| Compound | Symmetry | Case | Method | Remark | Result |
|---|---|---|---|---|---|
| TiPd2 | I4/mmm | W incorporated on the Pd sublattice (W_{Pd}), 1 in 18 | r2SCAN+D3(BJ) | doubtful: it includes the strain energy of another functional's geometry | ΔE_sub 2.5 eV |
| TaMoO4 | Cmmm | (100)-oriented surface, 6.9 Å film | HISS | doubtful: the k-mesh, or the interpolation on it, may be too coarse | density of electronic states g(E) within roughly 0.2 eV on either side of the Fermi level 0.156 states/eV per atom |
| La2PtCuGe4 | Amm2 | (010)-oriented surface, 8.7 Å film | PBEsol | - | vacuum work function 3.8 eV |
| antifluorite magnesium methanide | - | Nb incorporated on the Mg sublattice (Nb_{Mg}), 1 in 32 | PBEsol | - | calculated E_gap (HOMO-LUMO) 0.000 eV |
| Ti8Si | I4/mmm | (100)-oriented surface, 8.6 Å film | HSE06 | - | calculated VBM–CBM gap 0.0 eV |
| Cu2FeSiSe4 | Fmm2 | - | vdW-DF2 | - | calculated E_gap (HOMO-LUMO) 0.000 eV |
| L12 Ni3Ge | Pm-3m | Sb incorporated on the Ni sublattice (Sb_{Ni}), 8.33% Sb | LDA | - | density of electronic states g(E) within roughly 0.4 eV on either side of the Fermi level 0.723 states/eV per atom |
| NiCu2Zn3 | P-3m1 | Pt incorporated on the Cu sublattice (Pt_{Cu}) (site 3 of 3), 1 in 12 | optB86b-vdW | doubtful: it includes the strain energy of another functional's geometry | ΔE_sub -0.8 eV |